Simulation summary

| crystal | symmetry | method | product of resistivity and electron mean free path along the c direction [10⁻¹⁶ Ω m²] |
|---|---|---|---|
| GaPdSr | P-6m2 | DFT-r2SCAN | 17.24 |